crystal; symmetry; system; theory; result
Sr2Fe2OSe2F2; I4/mmm; at 600 K; DFT (r2SCAN); "median speed of heat-carrying phonons along the highest-κ direction 1.8 km/s; median lifetime of heat-carrying phonons along the direction of highest thermal conductivity 2.0 ps"
SrPtRuO6; P312; at 600 K; DFT (r2SCAN); "median group velocity of heat-carrying phonons along the direction of lowest thermal conductivity 1.5 km/s; median lifetime of phonons carrying heat along the worst-conducting direction 6.0 ps"
palladium phosphide sulfide; Pbcn; 300 K; r2SCAN+rVV10; "median group velocity of heat-carrying phonons along the direction of lowest thermal conductivity 1.4 km/s; median lifetime of phonons carrying heat along the worst-conducting direction 100 ps"
bismuth monotelluride; P-3m1; 300 K; r2SCAN+rVV10; "median speed of heat-carrying phonons along the highest-κ direction 0.82 km/s; median lifetime of heat-carrying phonons along the direction of highest thermal conductivity 15 ps"
VPd2; Immm; 300 K; DFT (r2SCAN); "median speed of heat-carrying phonons along the highest-κ direction 1.7 km/s; median lifetime of heat-carrying phonons along the direction of highest thermal conductivity 5.9 ps"
RbFe2Se3; Cmcm; 300 K; r2SCAN+rVV10; "median group velocity of heat-carrying phonons along the direction of lowest thermal conductivity 1.1 km/s; median lifetime of phonons carrying heat along the worst-conducting direction 8.6 ps"
Pt2SnSe6; C2/m; 600 K; r2SCAN+rVV10; "median group velocity of heat-carrying phonons along the direction of lowest thermal conductivity 0.98 km/s; median lifetime of phonons carrying heat along the worst-conducting direction 42 ps"
Cu(NO3)2; P-1; at 300 K; r2SCAN+rVV10; "median speed of heat-carrying phonons along the highest-κ direction 2.8 km/s; median lifetime of heat-carrying phonons along the direction of highest thermal conductivity 4.2 ps"
Sr4MgFe2O6S2; P-4m2; 600 K; DFT (r2SCAN); "median group velocity of heat-carrying phonons along the direction of lowest thermal conductivity 2.1 km/s; median lifetime of phonons carrying heat along the worst-conducting direction 10 ps"
beta-zirconium nitride iodide; -; 300 K; r2SCAN+rVV10; "median group velocity of heat-carrying phonons along the direction of lowest thermal conductivity 1.7 km/s; median lifetime of phonons carrying heat along the worst-conducting direction 150 ps"
TlFeSe2; C2/m; 300 K; r2SCAN+rVV10; "median group velocity of heat-carrying phonons along the direction of lowest thermal conductivity 0.75 km/s; median lifetime of phonons carrying heat along the worst-conducting direction 7.5 ps"
tantalum trisulfide; P2_1/m; 300 K; r2SCAN+rVV10; "median group velocity of heat-carrying phonons along the direction of lowest thermal conductivity 1.3 km/s; median lifetime of phonons carrying heat along the worst-conducting direction 87 ps"